First-principles data

Formula	Symmetry	System	Method	Remark	E_f [eV]
HfZrN	Pmn21	neutral Hf vacancy, 24-atom cell, from the pure elements	AM05	doubtful: it includes the strain energy of another functional's geometry	4.33